First-principles data

copper(II) chromate (#62) / r²SCAN+U+rVV10 / volume per atom 12 Å³ per atom
yttrium chromium oxide Y2CrO6 (#134) / r²SCAN / modulus of rigidity (G) 25 GPa / E-modulus 70 GPa
rubidium carbide RbC9 (#194) / r²SCAN / net magnetization 0.0 μB/atom
zirconium tantalum germanide ZrTa11Ge24 (#21), dilute Zr dopant / r²SCAN / enthalpy of solution of the dopant -1.67 eV / E_sol(dopant) at the solubility limit 0.37 eV / ΔV per solute atom 5.4 Å3 / dopant–vacancy binding energy -0.05 eV
Sm4(HO2)(SeO3)4(OH)3·4H2O (#1) / r²SCAN+rVV10 / volume per atom 11 Å³ per atom
nickel gallium antimonide Ni4GaSb3 (#25) / r²SCAN / modulus of rigidity (G) 57 GPa / E-modulus 150 GPa
palladium zinc iodide Pd5ZnI (#123) / r²SCAN / enthalpy of formation -0.1 eV atom⁻¹
cesium gold antimonide CsAu4Sb12 (#204), (310) surface / r²SCAN / surface energy per unit area 0.3 J/m^2
Cu2HgSiSe2S2 (#5) / HSE / calculated minimum vertical gap between the valence and conduction bands 1.23 eV
Ca2(O2)(OH)2 (#166) / HSE / calculated energy band gap 4.9 eV
calcium magnesium sulfide CaMgS2 (#156) / HSE / calculated energy band gap 3.8 eV
hafnium carbodiimide (#60) / r²SCAN / calculated minimum vertical gap between the valence and conduction bands 3.08 eV
GdBi17Te17Se18S(10-1) slab (#8) / r²SCAN+rVV10 / surface energy per unit area 0.3 J/m^2
Ga2Se2S (R3m) / r²SCAN+rVV10 / volume per atom 22 Å³ per atom
calcium lead cadmium fluoride CaPbCdF6 (#156) / r²SCAN+rVV10 / volume per atom 14 Å³ per atom
Ca3Y2S6 (C2/m) / r²SCAN / net magnetization 0.0 μB/atom
potassium tin phosphide KSnP (#160) / HSE06+D3 / volume per atom 28 Å³ per atom
SrZr4N6 (P2/m), (001) surface / r²SCAN / ionization potential 1.4 eV
scandium cobalt antimonide ScCoSb (#216) / r²SCAN / charge-current spin polarization Pj (majority spin positive) 0.00 % / minimum directional plasma frequency 3.05 eV / plasma frequency maximized over polarization directions 3.05 eV / ρ × λ 14.9 10⁻¹⁶ Ω m² / ρλ figure of merit along the optimum axis 14.9 10⁻¹⁶ Ω m² / (ρλ)_max (worst axis) 14.9 10⁻¹⁶ Ω m²
GdAgHg7Cd3Te4Se8 (P1) / HSEsol / volume per atom 30 Å³ per atom
Cu2RhSiTe4(001) slab (#121) / RPBE / RPBE adsorption energy of H -0.05 eV
cobalt palladium aluminum telluride Co9Pd2Al5Te2 (#139) / r²SCAN (remark: the magnetic order is undecided) / maximum local magnetic moment 2.26 μ_B / μ0M 0.00 T / absolute DOS spin polarization at EF 0.00 % / energetic preference for ferromagnetism over the lowest-lying alternative ordering -8 meV per magnetic atom
ZnIn3As3Se (R3m) / r²SCAN+rVV10 / density 5.54 g/cc / decomposition energy ΔEd (compound minus competing phases) 38 meV atom⁻¹ / E_coh per atom 3.13 eV atom⁻¹
Ca2MnN2 (C2/m) / r²SCAN / enthalpy of formation -0.9 eV atom⁻¹